Simulation summary

In3Te4 (space group R-3m), +0.5% biaxial strain in the (0001) plane / r2SCAN+D3(BJ) / wavenumber of the lowest-lying optical phonon at the Brillouin zone centre (negative if imaginary) 17.53 1/cm
β-GaSe / HSE06+D3(BJ) / wavenumber of the lowest-lying optical phonon at the Brillouin zone centre (negative if imaginary) 23.66 1/cm
AlCd3O6Sc (space group R3m, #160), 4 GPa / HSE06 hybrid DFT / wavenumber of the lowest-lying optical phonon at the Brillouin zone centre (negative if imaginary) 24.22 1/cm
LaNa2Se4Y (space group P2/m, #10) / MACE-MPA-0 (machine-learned potential) / wavenumber of the lowest-lying optical phonon at the Brillouin zone centre (negative if imaginary) 63.32 1/cm
CaCdHP (space group R-3m, #166) / r2SCAN meta-GGA / wavenumber of the lowest-lying optical phonon at the Brillouin zone centre (negative if imaginary) 72.40 1/cm
Ag6AlGa3Sr2 (space group P-6m2, #187) / PET-OMat-S (machine-learned potential) / wavenumber of the lowest-lying optical phonon at the Brillouin zone centre (negative if imaginary) 55.17 1/cm
F6LiSrZn (space group P312, #149), -0.75% biaxial strain parallel to (0001) / HSE06 hybrid DFT / wavenumber of the lowest-lying optical phonon at the Brillouin zone centre (negative if imaginary) -406.4 1/cm
CuLaSc2 (space group P4mm, #99) / HSE12s / wavenumber of the lowest-lying optical phonon at the Brillouin zone centre (negative if imaginary) 77.24 1/cm